Calculations on W [Pm-3n] (+0.5% strain applied along the [110] axis) with MACE-MPA-0 (machine-learned potential) yield a lowest optical phonon at the zone centre (negative if imaginary) of 70.60 cm⁻¹. Calculations on GaIn3NSb3 [R3m] with DFT-r2SCAN yield a lowest optical phonon at the zone centre (negative if imaginary) of 27.37 cm⁻¹. With DFT-r2SCAN, we obtain for orthorhombic perovskite InYO3 (-1.5% biaxial strain parallel to (001)) a lowest optical phonon at the zone centre (negative if imaginary) of 11.17 cm⁻¹. With SevenNet-l3i5 (machine-learned potential), we obtain for Zn3Rh2Y [P6/mmm] a lowest optical phonon at the zone centre (negative if imaginary) of 62.06 cm⁻¹.